First-principles data

Calculations on Ga2PAs in P3m1 (+3% biaxial strain in the (0001) plane) with r2SCAN meta-GGA yield a hole mass (harmonic mean over directions) of 0.179 m_e, an energy relative to the unstrained cell of 20.81 meV/atom and a mean in-plane stress, positive in tension of 5.013 GPa. Calculations on Ga2In4P3As3 in Cm (-1% uniaxial strain along [001]) with r2SCAN meta-GGA yield an energy relative to the unstrained cell of 0.532 meV/atom and a uniaxial stress, positive in tension of -0.655 GPa. Calculations on AlCuNi in P3m1 with DFT (PBEsol) yield a density of states within about 0.2 eV of the Fermi level of 0.456 states/eV per atom. With WC, we obtain for cubic perovskite CdKF3 a mean electron mass of 0.45 electron masses.